single Mo atom adsorbed on Au(100)
functional: r2SCAN+rVV10
remark: the adatom is metastable, as it's lower once it enters or rearranges the surface; functionals disagree on its spin
shortest interatomic distance to Au at the equilibrium adsorption site (lowest in energy): 2.71 angstrom
vertical distance above the outermost atom of the clean surface, at the minimum-energy site: 1.64 angstrom
Bader charge at the preferred adsorption site: 0.78 e
adatom spin moment magnitude (Hirshfeld) at the preferred adsorption site: 3.77 Bohr magnetons